Task: estimate the r2SCAN+D3(BJ) result for C$_{14}$H$_{22}$Cl$_{2}$Cu$_{2}$N$_{4}$O$_{2}$ (space group P-1) (at 2 GPa).
Answer: longest distance from N to its first shell of neighbours 1.444 Å and change in volume -10.09 %

Task: estimate the DFT-HSE06 result for wurtzite-derived Mg$_{2}$PN$_{3}$ (-1.2% (100) biaxial strain).
Answer: longest distance from N to its first shell of neighbours 1.674 Å and strain normal to the (100) plane 0.852 %